Simulation summary

Rh2AgSn4 in R-3m; DFT (r2SCAN); Fermi-level density of states g(EF) in the presence of SOC 0.38 per eV per atom